Computed values

With r2SCAN+rVV10, we obtain for a film of rhombohedral SrSn<sub>2</sub>As<sub>2</sub> (0001) on cubic TiN (100) an ideal work of separation of 0.565 J m⁻², a closest atomic contact across the interface of 3.03 Å and a work function difference (SrSn<sub>2</sub>As<sub>2</sub> minus TiN) of 0.975 eV.
Calculations on Os (0001) on top of TiO<sub>2</sub> (101) (rutile structure) with r2SCAN+rVV10 (remark: this method failed a lab check: a work of adhesion's change between two substrates) yield an ideal work of separation of 1.67 J m⁻², a W<sub>ad</sub> (capped at 2γ_metal) of 1.67 J m⁻² and an angle of contact of 123 deg.